Computed values

At the r²SCAN-D4//ωB97X-D3(BJ) level, the gas-phase ion-pair formation e⁻ + HfF2 → HfF⁺ + F⁻ + e⁻ (remark: not checked against measurements; the spin-orbit correction may lower a closed shell slightly too much) shows a thermochemical threshold E$_{th}$(0 K) of 10.59 eV.

At the r²SCAN-D4//ωB97X-D3(BJ) level, the gas-phase ion-pair formation e⁻ + ZrCl4(NH3) → ZrCl3(NH3)⁺ + Cl⁻ + e⁻ (remark: not checked against measurements) shows a thermochemical threshold E$_{th}$(0 K) of 7.41 eV.

At the CCSD(T)//ωB97X-D3(BJ) level, the gas-phase ion-pair formation e⁻ + tBuCOOH → (CH3)3CCO⁺ + OH⁻ + e⁻ (parent molecule: pivalic acid) (remark: not checked against measurements) shows a thermochemical threshold E$_{th}$(0 K) of 9.25 eV.

At the PBE0-D3(BJ)//ωB97X-D3(BJ) level, the gas-phase dissociative ionization e⁻ + BHMe2 → BMe2 + H⁺ + 2 e⁻ (remark: not checked against measurements) shows a thermochemical threshold E$_{th}$(0 K) of 17.86 eV.

According to ωB97M-V//ωB97X-D3(BJ), dissociative electron attachment to gas-phase YI$_2$(OH) yielding YI(OH)⁻ + I (remark: not checked against measurements) has a thermochemical threshold E$_{th}$(0 K) of 2.67 eV.

At the ωB97M-V//ωB97X-D3(BJ) level, the gas-phase reaction e + CHFI → CFI + H⁺ + 2e (remark: not checked against measurements) shows a thermochemical threshold E$_{th}$(0 K) of 16.78 eV.

According to r²SCAN-D4//ωB97X-D3(BJ), the gas-phase reaction e + MoF$_3$Cl → MoF$_2$Cl + F⁺ + 2e (remark: not checked against measurements) has a thermochemical threshold E$_{th}$(0 K) of 22.31 eV.

At the r²SCAN-D4//ωB97X-D3(BJ) level, the gas-phase dissociative ionization e⁻ + Ta(NtBu)F3 → Ta(NtBu)F2 + F⁺ + 2 e⁻ (remark: not checked against measurements) shows a thermochemical threshold E$_{th}$(0 K) of 24.05 eV.

At the CCSD(T)//ωB97X-D3(BJ) level, the gas-phase dissociative ionization e⁻ + SFBr → SF⁺ + Br + 2 e⁻ (remark: not checked against measurements) shows a thermochemical threshold E$_{th}$(0 K) of 12.35 eV.

At the CCSD(T)//ωB97X-D3(BJ) level, the gas-phase dissociative electron attachment e⁻ + SnF2(OH)2 → SnF2(OH)⁻ + OH (remark: not checked against measurements) shows a thermochemical threshold E$_{th}$(0 K) of 0.04 eV.

At the B2GP-PLYP-D3(BJ)//ωB97X-D3(BJ) level, the gas-phase dissociative ionization e⁻ + SnCl4(NMe3) → SnCl4 + NMe3⁺ + 2 e⁻ (remark: not checked against measurements) shows a thermochemical threshold E$_{th}$(0 K) of 8.58 eV.

At the B2GP-PLYP-D3(BJ)//ωB97X-D3(BJ) level, the gas-phase reaction e + RhHCl$_2$ → RhHCl + Cl⁺ + 2e (remark: not checked against measurements; a ground state's spin is unsure) shows a thermochemical threshold E$_{th}$(0 K) of 15.74 eV.

At the B2GP-PLYP-D3(BJ)//ωB97X-D3(BJ) level, the reaction BH$_2$(CO)(g) + e⁻ → BH$_2$⁻(g) + CO⁺(g) + e⁻ (remark: not checked against measurements; a ground state's spin is unsure) shows a thermochemical threshold E$_{th}$(0 K) of 16.09 eV.

At the r²SCAN-D4//ωB97X-D3(BJ) level, the gas-phase dissociative ionization e⁻ + InMe2(OMe) → InMe2⁺ + OCH3 + 2 e⁻ (remark: not checked against measurements) shows a thermochemical threshold E$_{th}$(0 K) of 9.05 eV.

According to B2GP-PLYP-D3(BJ)//ωB97X-D3(BJ), the gas-phase reaction e + GeF → F⁺ + Ge + 2e (remark: not checked against measurements; an atom's spin-orbit lowering may be too small) has a thermochemical threshold E$_{th}$(0 K) of 22.63 eV.

At the ωB97M-V//ωB97X-D3(BJ) level, the reaction VS$_2$(g) + e⁻ → VS⁺(g) + S⁻(g) + e⁻ (remark: not checked against measurements; unsure, as CCSD(T) disagrees; spin-contaminated) shows a thermochemical threshold E$_{th}$(0 K) of 9.23 eV.

According to CCSD(T)//ωB97X-D3(BJ), the gas-phase ion-pair formation e⁻ + InH3(NMe3) → InH2(NMe3)⁺ + H⁻ + e⁻ (remark: not checked against measurements) has a thermochemical threshold E$_{th}$(0 K) of 7.89 eV.

According to ωB97M-V//ωB97X-D3(BJ), the gas-phase dissociative ionization e⁻ + SiMe2F2 → SiMe2F⁺ + F + 2 e⁻ (remark: not checked against measurements) has a thermochemical threshold E$_{th}$(0 K) of 13.65 eV.

According to r²SCAN-D4//ωB97X-D3(BJ), the gas-phase dissociative electron attachment e⁻ + SnMe3(NHtBu) → SnMe2(NHtBu)⁻ + CH3 (remark: not checked against measurements) has a thermochemical threshold E$_{th}$(0 K) of 0.91 eV.

According to ωB97M-V//ωB97X-D3(BJ), the gas-phase dissociative ionization e⁻ + Ta(NEt)I3 → TaI3⁺ + NEt + 2 e⁻ (remark: not checked against measurements) has a thermochemical threshold E$_{th}$(0 K) of 13.31 eV.

According to CCSD(T)//ωB97X-D3(BJ), dissociative electron attachment to gas-phase ReO$_3$(OH) yielding ReO$_2$(OH)⁻ + O (remark: not checked against measurements; a large triples correction) has a thermochemical threshold E$_{th}$(0 K) of 4.05 eV.

At the B2GP-PLYP-D3(BJ)//ωB97X-D3(BJ) level, the gas-phase DEA channel SnCl(OH)$_3$ + e⁻ → SnCl(OH)$_2$ + OH⁻ (remark: not checked against measurements) shows a thermochemical threshold E$_{th}$(0 K) of 1.93 eV.

At the B2GP-PLYP-D3(BJ)//ωB97X-D3(BJ) level, Cl atom elimination upon electron attachment to isolated SbCl$_3$(OH$_2$) yielding SbCl$_2$(OH$_2$)⁻ as fragments held weakly together (remark: not checked against measurements; a ground state's spin is unsure) shows a thermochemical threshold E$_{th}$(0 K) of 1.37 eV.

At the ωB97M-V//ωB97X-D3(BJ) level, the gas-phase dissociative electron attachment e⁻ + TiCl3(OPh) → TiCl3 + OPh⁻ (remark: not checked against measurements) shows a thermochemical threshold E$_{th}$(0 K) of 0.84 eV.